DFT results

Task: estimate the r2SCAN+rVV10 result for Lu-doped wurtzite GaN with Lu on 16.7% of cation sites (fully relaxed Ga40Lu8N48 supercell, one special quasi-random structure).
Answer: mean Born effective charge of Ga (perpendicular to c) 2.67 e, mean Born effective charge of Ga (along c) 2.78 e, mean Born effective charge of Lu (perpendicular to c) 2.84 e, mean Born effective charge of Lu (along c) 3.19 e, mean Born effective charge of N (perpendicular to c) -2.70 e and mean Born effective charge of N (along c) -2.85 e

Task: estimate the r2SCAN-D4//ωB97X-D3(BJ) result for the gas-phase reaction MoO2Br2 + C6H5OH → MoO2(OC6H5)Br + HBr (second reactant: a molecular model of a phenolic hydroxyl; surface modeled: an oxidised carbon mask, or a resist) (remark: not checked against measurements).
Answer: activation enthalpy at 298 K (from separated reactants, singlet path) 37.2 kJ/mol

Q: What does r²SCAN give for the jump of one matrix osmium atom into an adjacent vacant osmium site in OsAl (Pm-3m) (jump vector (1, 0, 0) in fractional coordinates, jump length 3 Å) (remark: not checked against measurements)?
A: The energy barrier is 2.82 eV.

Q: What does rev-vdW-DF2 give for the band of the antisymmetric C-H stretch of CH3 bonded to N (the lower in wavenumber of 2 such; 9 modes per cell) at the reacting site after the step O-H* + Hf(NMe2)4 → O-Hf(NMe2)3* + HNMe2 on Ge(100)-(2×1), with one OH and one H on each dimer, and every OH on the same side of the row (1.3 nm² cell) (remark: the product may have lower forms)?
A: The mean length of the stretching bonds is 1.109 Å.

Task: estimate the r²SCAN result for a Zn atom (neighbours O at 1.86, 1.88 and 1.92 Å; nearest metal Ga at 2.72 Å; 2.29 Å from the defect) at an O vacancy (charge +1; the missing O was bonded to 1 Ga and 3 Zn; nearest metals Ga at 1.8 Å, Zn at 2.3 Å, Zn at 2.3 Å, Zn at 2.4 Å and Zn at 3.5 Å) in amorphous Ga-Zn oxide (Ga:Zn = 1:5) (remark: not checked against measurements; a learned potential made the glass; the isotropic part lacks core polarization; this form is never the stable one in HSE06).
Answer: isotropic ⁶⁷Zn hyperfine coupling -3.9 MHz, principal ⁶⁷Zn hyperfine value (smallest in size) 2.1 MHz, principal ⁶⁷Zn hyperfine value (middle in size) -6.7 MHz and principal ⁶⁷Zn hyperfine value (largest in size) -7.3 MHz

Q: What does scalar-relativistic r2SCAN give for an isolated pair of neutral P and Pd atoms (lowest electronic state found, positive if the Pd end is positive)?
A: The dipole moment (1.2 Å apart) is 0.59 D, the dipole moment (1.3 Å apart) is 0.96 D, the dipole moment (1.4 Å apart) is 1.24 D, the dipole moment (1.5 Å apart) is 1.48 D, the dipole moment (1.6 Å apart) is 1.70 D and the dipole moment (1.8 Å apart) is 2.08 D.

Task: estimate the r²SCAN result for a Ge_{Be} center in wurtzite BeO (P6_3mc).
Answer: distance from the Ge atom to its nearest neighbour, O (charge -4) 1.99 Å and displacement of the Ge atom from the lattice site (charge -4) 0.42 Å

Task: estimate the ωB97M-V//ωB97X-D3(BJ) result for the gas-phase dissociation SnH2Me2⁺ → SnH2Me⁺ + CH3 (remark: not checked against measurements).
Answer: dissociation energy at 0 K 0.87 eV

Task: estimate the PBEsol (partly with r2SCAN force constants) + T-matrix and Boltzmann transport result for a F_{As} center in cubic BAs (defect charge -1, spin moment 1 μB, off-site F configuration, n_def = 1×10²⁰ cm⁻³, scattering by free carriers excluded) (remark: the same calculation in r2SCAN missed its lab check on dopants that give free carriers; leaves out scattering by the defect's spin or reorientation).
Answer: lattice thermal conductivity at 300 K (with only the defect's mass change) 233 W/(m K) and lattice thermal conductivity at 300 K (with only the defect's force-constant change) 90.5 W/(m K)

Task: estimate the r2SCAN+rVV10 result for vacancy-compensated Al-doped Pca2₁ ZrO2, Al on 6.25% of cation sites and vacancies on 1.56% of O sites ((001) film, -2% biaxial strain, Zr30Al2O63 SQS cell, homogeneous polarization switching via Pbcm with O crossing the cation planes).
Answer: volume per cation site (at the transition state) 32.37 Å³ and calculated band gap (at the transition state) 3.79 eV

Task: estimate the rev-vdW-DF2 result for CH3CH2CC* on Co/Si-terminated CoSi2(110).
Answer: shortest bond from adsorbate C to surface Si 1.81 Å, shortest bond from adsorbate C to surface Co 1.91 Å, longest C-C bond length within the adsorbate 1.53 Å and C-H bond length within the adsorbate 1.10 Å

Q: What does RPBE//r2SCAN+rVV10 give for the reaction OH(surface) + HCl(g) → Cl(surface) + H2O(g) on α-quartz SiO2(0001) with 9.7 geminal silanols per nm², after replacing 9.7 OH per nm² by Cl (1.44 nm² slab cell) (remark: not checked against measurements; a rebuilt layer, which a real surface needn't reach)?
A: The mean reaction energy (from zero up to this coverage) is 0.55 eV and the mean reaction energy (from 6.3 per nm² up to this coverage) is 0.77 eV.

Q: What does HSE06-D3(BJ)//r2SCAN+rVV10 give for the reaction O-H* + Ti(OiPr)4 → O-Ti(OiPr)3* + iPrOH (first ligand exchange) on OH-covered bixbyite In2O3(111), bridging OH site density 3.4 per nm² (in-plane supercell area 1.78 nm²) (remark: r2SCAN+rVV10 missed its lab check on barriers)?
A: The activation barrier (from the adsorbed state) is 0.41 eV, the transition-state energy (relative to the separated reactants) is -2.00 eV, the reverse barrier (from the adsorbed products) is 1.05 eV and the overall barrier (largest rise from any state to a later one, desorption included) is 1.44 eV.

Q: What does ωB97M-V//ωB97X-D3(BJ) give for the gas-phase dissociative electron attachment e⁻ + SiCl3(acac) → SiCl3⁻ + acac (acac: acetylacetonato) (remark: not checked against measurements)?
A: The thermochemical threshold energy at 0 K is 1.20 eV.

Task: estimate the PBE0-D3(BJ) result for gaseous Pb(NMe2)2.
Answer: dipole moment 0.83 D, HOMO energy -5.44 eV, calculated HOMO-LUMO gap 3.89 eV, zero-point energy 425.0 kJ/mol, standard entropy at 298 K 434 J/(mol K) and harmonic wavenumber of the strongest infrared band 2951 cm-1

Q: What does ωB97X-D3(BJ) give for gaseous AlCl2(dmp)⁺ (doublet, cation of: dichloro(3-dimethylaminopropyl)aluminium)?
A: The Cl-Al-Cl angle is 127 degrees, the smallest Cl-Al-N angle is 111 degrees and the largest Cl-Al-N angle is 114 degrees.